DFT results

When PdLiPt₃ in P2₁/m is calculated with PBEsol, the volume is 14.3 Å³ per atom.
When Al₃PAs₂ in P3m1 is calculated with SevenNet-l3i5 (machine-learned potential), the volume is 22.5 Å³ per atom.